Computed values

Within WC, L21 Ni₂MgSn is found to have a density of states N(E) averaged over approximately EF ± 0.2 eV of 0.495 states/eV per atom and a mean carrier speed at the Fermi energy of 6.554 10⁵ m/s.